DFT results

## rhombohedral YOBr (yttrium oxide bromide) in #166, on the lattice of YOCl
HSE06+D3 results
calculated Eg (direct): 5.517 eV